DFT results

Calculations on Tc on Si's site in diamond cubic Si [Fd-3m] (net spin 1 μB at charge 0 and 0 μB at charge -1) with HISS yield a mass-weighted displacement ΔQ between the charge states (0/-1) of 0.63 amu^½ Å and a largest displacement of an atom between the charge states (0/-1) of 0.04 Å.
With HSE06 hybrid DFT, we obtain for the O vacancy adjacent to a Si-for-Zr substitution in monoclinic ZrO₂ [P2₁/c, #14] (charge +1, spin 1/2, on the O site with 3 Zr at a mean 2.09 Å, about C1 symmetry, nucleus: O with 3 Zr at 2.05 to 2.13 Å, 3.49 Å from the atom with the most spin) (remark: this charge is never the stable one) an isotropic ¹⁷O hyperfine coupling a of -9.27 MHz, an axial ¹⁷O hyperfine coupling b (A∥ = a + 2b) of -3.57 MHz, a quadrupole coupling eQVzz/h of ¹⁷O of 0.75 MHz, a field-gradient asymmetry η of 0.60, a net spin on the atom (in its Voronoi cell) of 0.051 electrons and a net s spin on the atom (in its PAW sphere) of 0.001 electrons.